At the r2SCAN meta-GGA level, Sr2LaNbN4 [Pmn21] shows a largest component of the Pockels tensor of 7.45 pm/V, a maximum electro-optic figure of merit n³r of 99.8 pm/V and a largest n³r divided by the dielectric constant along the field of 5.73 pm/V.
According to HSE06 with spin–orbit coupling, electrons in SrHf(AsO4)2 [C2/m] has a maximum power factor per unit relaxation time (PF/τ) at 300 K of 9.7 ×10¹⁰ W/(m K² s), a maximum power factor per unit relaxation time (PF/τ) at 600 K of 22 ×10¹⁰ W/(m K² s) and a maximum power factor per unit relaxation time (PF/τ) at 900 K of 34 ×10¹⁰ W/(m K² s).